DFT results

BiSeBr (bismuth selenobromide) (Pnma, #62) by rVV10 -> lowest optical phonon frequency at Γ (imaginary shown as negative) 22.05 1/cm